First-principles data

Calculations on C4I2F6Te (C2/c) with r2SCAN+D3(BJ) yield a mean first-shell distance ⟨R⟩ for the I site of 2.943 Å.

With HSE06+D3, we obtain for C3H5AuIN (P21/m) a mean first-shell distance ⟨R⟩ for the I site of 2.549 Å.